DFT results

formula & space group & system & functional & remark & result \\
\hline
rock-salt zirconium nitride & Fm-3m, cubic & O dopant on a N site & r²SCAN & not checked against measurements & isotropic principal value of the elastic dipole (positive if it expands the crystal) 0.5 eV \\
non-crystalline HfO$_2$ with 6.7 surface OH groups per square nanometer & - & HfCl4 adsorbed on a full inhibitor layer of iodoethane (bound by EtI → C2H5* + I*; 1.7 per nm²), 1.19 nm² cell & r2SCAN+rVV10 & one patch of a glass that a learned potential made & shortest distance from the molecule's Hf to an inhibitor's I 3.10 Å; shortest distance from the molecule's Cl to the surface's Hf 2.59 Å; shortest distance from the molecule's Hf to the surface's O 2.09 Å; height of the precursor's Hf above the undisturbed layer's top heavy atom -0.6 Å; net Bader charge of the adsorbed molecule -0.15 e \\
bare (110) face of molybdenum & - & reaction Hf(NMe2)4 → C8H23HfN4* + H* (by C-H scission; Hf(NMe2)4 = tetrakis(dimethylamido)hafnium) at a full inhibitor layer of pyridine (bound by pyridine → C5H4N* + ½ H2; 4.6 per nm²), 1.54 nm² cell, gas at 10 Pa & transition-state theory on rev-vdW-DF2//r2SCAN+rVV10 & not checked against measurements; a product has no bond to the surface, and might desorb; with estimated vibrations & log10 of the reverse rate constant in s⁻¹ (250 °C) 0.8 \\
bare (0001) face of ruthenium & - & reaction BuCCH → C6H9* + H* (by C-H scission; BuCCH = 1-hexyne), 1.01 nm² cell, gas at 10 Pa & transition-state theory on rev-vdW-DF2//r2SCAN+rVV10 & this method missed its lab check on sticking probabilities & Arrhenius activation energy of the reaction from the adsorbed state (250 °C) 0.55 eV; log10 of the rate constant of the reaction from the adsorbed state in s⁻¹ (250 °C) 7.9; log10 of the reverse rate constant in s⁻¹ (250 °C) 6.4; log10 of the reaction probability per collision (250 °C) 0.0 \\
SnF$_3$⁺ + I + 2e⁻ channel in electron ionization of gaseous SnF$_3$I & - & - & PBE0-D3(BJ)//ωB97X-D3(BJ) & not checked against measurements & thermochemical threshold energy at 0 K 12.63 eV \\
RuAl (ruthenium aluminide) & Pm-3m, cubic & self-supporting film (orientation (100), thickness 0.75 nm), 5 atomic layers, both faces Al-terminated, with 5.6 Cl atoms/nm² adsorbed in an ordered layer on the top face, 300 K, current along [010], by projection on atomic spheres & r²SCAN & - & share of the ballistic conductance (on the adsorbed Cl) 2.1 %; share of the ballistic conductance (layer 1 from the top, Al) 2.6 %; share of the ballistic conductance (layer 2 from the top, Ru) 61.3 %; share of the ballistic conductance (layer 3 from the top, Al) 1.6 %; share of the ballistic conductance (layer 4 from the top, Ru) 30.6 %; share of the ballistic conductance (layer 5 from the top, Al) 1.8 % \\
gas-phase reaction SiF2 → SiF + F & - & - & ωB97M(2)//PBE0-D3(BJ) & - & reaction enthalpy at 298 K 642.7 kJ/mol \\
gas-phase dissociative electron attachment e⁻ + IrCp(PH3) → Ir(PH3)⁻ + Cp & - & - & ωB97M-V//ωB97X-D3(BJ) & not checked against measurements; a ground state's spin is unsure & thermochemical threshold energy at 0 K 2.73 eV \\
TiI4 on the bare tungsten (110) surface & - & intact molecule, surface coverage 0.88 nm^-2 & r2SCAN+rVV10 & partly dissociated, with a bond stretched by over 18%; at best metastable, as a reacted form is lower in r2SCAN+rVV10 & deformation energy of the surface 0.26 eV; deformation energy of the adsorbate 3.62 eV; interaction energy of the deformed adsorbate and surface -9.92 eV; nonlocal dispersion term of the adsorption energy -1.24 eV; zero-point energy change on adsorption 0.01 eV; highest harmonic wavenumber of the adsorbate 283 cm-1 \\
N$_2$ adsorbate on a clean AlN(10-10) substrate & - & coverage 1.08 per nm², intact & rev-vdW-DF2//r2SCAN+rVV10 & not checked against measurements & adsorption energy (negative if bound) -0.41 eV \\
SiI2N(C(CH3)(NCH3))(CH3) adsorbed on Co/Si-terminated CoSi2(110) & - & - & rev-vdW-DF2 & this method missed its lab check; some starts fell apart, so it may be short-lived & formation energy (against CH4(g), NH3(g), SiH4(g), HI(g) and H2(g)) 0.11 eV \\
the reaction Ti(CH3CH(CH3)O)* → Ti(CH3C(CH3)O)* + H* on Si-terminated C54-TiSi2(111) & - & - & harmonic transition-state theory on optB88-vdW//rev-vdW-DF2 & the same calculation in rev-vdW-DF2 missed its lab check on barriers; the barrier may be too low, as DFT didn't follow the whole path; the saddle is mainly another motion than the bond's breaking & log10 of the forward rate constant in s⁻¹ (200 °C) 2.2; log10 of the forward rate constant in s⁻¹ (300 °C) 4.1; log10 of the forward rate constant in s⁻¹ (400 °C) 5.4; log10 of the backward rate constant in s⁻¹ (300 °C, per site at unit coverages) 9.0 \\